Computed values

Within optB88-vdW//rev-vdW-DF2, adsorbed NH₂ on Ir(111) with preadsorbed CO at 7.8 per nm² (supercell area of 1.03 nm²) (remark: the same calculation in rev-vdW-DF2 missed its lab check on clean surfaces; the layer rearranges into a higher form than its reference, and a lower one may exist) is found to have a formation energy relative to NH₃(g) and H₂(g) of -0.13 eV and an adsorption energy relative to that on the clean surface (positive = destabilized) of 0.34 eV.
CCN(ads) on Pt(111) was studied in RPBE//rev-vdW-DF2 (remark: the same calculation in rev-vdW-DF2 missed its lab check), where its formation energy taking CH₄(g), NH₃(g) and H₂(g) as reference states equals 4.42 eV.
Within HISS, amorphous indium niobium oxide (In:Nb = 5:1 in atomic ratio) with interstitial hydrogen (site-averaged, E_F at the CBM, relative to ½H₂) (remark: a learned potential made the glass; not checked against measurements; single trapped electrons weren't searched, and may be lower in hybrids; some of its traps are shallow in r2SCAN, and may ionise in a larger cell) is found to have a formation energy in charge state -1 of 0.08 eV.
Within HSE06, an O vacancy near the interface of Al2O3 on As-terminated GaAs(001) (1.8 Å into the amorphous Al2O3 from interface 1, the upper As-terminated (001) face of GaAs against Al2O3, at a site bonded to 3 Al, Fermi level at the VBM of GaAs, against O2 molecules) (remark: one site in one model; not checked against measurements) is found to have a defect formation energy in charge state 0 of 5.99 eV, a defect formation energy in charge state -1 of 7.50 eV and a defect formation energy in charge state -2 of 8.92 eV.
oxygen interstitial defect in amorphous In-Ga-Zn oxide of metal composition In:Ga:Zn = 1:2:1 (at a site where it rests at charge 0 as a peroxide ion, with O bonded to In at 2.11 Å, In at 2.21 Å, and O bonded to Zn at 2.03 Å, Zn at 2.21 Å, In at 2.25 Å, Fermi level at the conduction band minimum, against ½O2) was studied in HISS (remark: a learned potential made the glass; not checked against measurements, and a related check on crystals missed; a single hole may be bound too weakly; one site in one model), where its formation energy in charge state -1 equals 0.09 eV.
Within r2SCAN+rVV10//rev-vdW-DF2, CH₃CCHC(CH₃)O adsorbed on Al/Cu-terminated θ-CuAl₂(101) (remark: the same calculation in rev-vdW-DF2 missed its lab check; the surface itself rearranges) is found to have a formation energy taking CH₄(g), H₂O(g) and H₂(g) as reference states of 4.64 eV.
Within RPBE//rev-vdW-DF2, adsorbed H atom on the Al-terminated (110) surface of Al₃Ti carrying 17.1 preadsorbed Al per nm² (supercell area of 1.4 nm²) (remark: the same calculation in rev-vdW-DF2 missed its lab check on clean surfaces) is found to have a formation energy referenced to gas-phase H₂ of 0.16 eV and an adsorption energy relative to that on the clean surface (positive = destabilized) of 0.15 eV.
a near-interface H_i at the GaN(0001)/Al₂SiO₅ interface (interface 2: N-polar GaN (0001̄) vs. amorphous Al₂SiO₅, site 2.8 Å inside the Al₂SiO₅, bonded to 1 O when charged +1, to 1 Al when charged -1, Fermi level at the GaN valence-band top, with respect to H₂ molecules) was studied in r2SCAN (remark: one site in one model; not converged with the cell's size; not checked against measurements), where its defect formation energy in charge state -1 equals 3.32 eV.
Within HSE06, interstitial H near the interface of Si3N4 on the polar faces of GaN (5.0 Å into the amorphous Si3N4 from interface 1, the Ga face, (0001), of GaN against Si3N4, bonded to 1 N at charge +1, bonded to 1 Si at charge -1, Fermi level at the VBM of GaN, against H2 molecules) (remark: one site in one model; its depth differs with its charge; not checked against measurements) is found to have a defect formation energy in charge state +1 of -2.63 eV.
Within HISS, interstitial N₂ in amorphous In-Zn-O (In:Zn = 1:5) (located by a void, where at net charge 0 it sits as N₂ in molecular form, one N free of metal bonds and the other forming a 2.23 Å Zn–N bond, electron chemical potential at the CBM, referred to gaseous N₂) (remark: a learned potential made the glass; not checked against measurements; without dispersion; one site in one model; includes a lasting rearrangement of the glass) is found to have a formation energy in charge state 0 of 0.92 eV.
the O interstitial at SiO₂/polar Al₀.₂₅Ga₀.₇₅N interfaces (0.3 Å into the amorphous SiO2 from interface 2, the N face, (000-1), of Al0.25Ga0.75N against SiO2, bonded to 1 Ga + 1 O + 1 Si at charge +2, bonded to 1 Ga + 1 Si at charge -2, Fermi level at the VBM of Al0.25Ga0.75N, against O2 molecules) was studied in HSE06 (remark: one site in one model; the defect moves or rebonds away from this site; not checked against measurements), where its defect formation energy in charge state +2 equals 0.73 eV, its defect formation energy in charge state +1 equals 0.39 eV and its defect formation energy in charge state 0 equals 0.49 eV.
Within DD-PBE0, a single H₂O (molecular or dissociated into 2 OH) in a-GaZnO (Ga:Zn = 1:2) (averaged over sites lining voids, E_F at E_C, relative to water in the gas phase) (remark: a learned potential made the glass; not checked against measurements, and a related check on crystals missed; without dispersion) is found to have a defect formation energy in charge state 0, two-hydroxyl configuration of -1.17 eV and a formation energy in the 0 charge state, molecule kept whole of -0.71 eV.